Calculated properties

Within PBE, neutral Sc on the In site in YScInN3 (P3m1) (vs. pure elements, 24 atoms/cell) is found to have an E_f of -4.19 eV.
The (11-20) surface of NiAl3 (R-3m) (8.4 Å film) was studied in PBEsol, where its DOS near EF (about ±0.2 eV) equals 0.410 states/eV per atom.
Zr3SnO8 (R-3) was studied in PBEsol (remark: doubtful: the cell and its end members may not have kept one structure), where its enthalpy of mixing ΔH_mix from the Pa-3 end members SnO2 and ZrO2 equals 90.16 meV/atom.
The (11-20) surface of Ga2AlAsSb2 (P3m1) (8.6 Å film) was studied in PET-OMat-S (machine-learned potential), where its γ_surf equals 0.46 J/m^2.